First-principles data

When LaYAlGaO6 (space group R3) (-1.5% biaxial strain in the (0001) plane) is calculated with r2SCAN, the hole mass (harmonic mean over directions) is 1.650 m_e.